Simulation summary

| Formula | Symmetry | Theory | Result |
|---|---|---|---|
| Ni3IrTe8 | C2/m | r2SCAN+rVV10 | elastic constant C44 44.5 GPa; elastic constant C55 18.4 GPa; elastic constant C66 19.3 GPa; elastic constant C15 -1.7 GPa; elastic constant C25 8.9 GPa; elastic constant C35 -9.9 GPa |
| monoclinic strontium iron copper arsenide (Sr3Fe2Cu2As4) | P2/c, no. 13 | r2SCAN | elastic constant C11 111 GPa; elastic constant C12 34.2 GPa; elastic constant C13 34.9 GPa; elastic constant C22 130 GPa; elastic constant C23 38.7 GPa; elastic constant C33 132 GPa |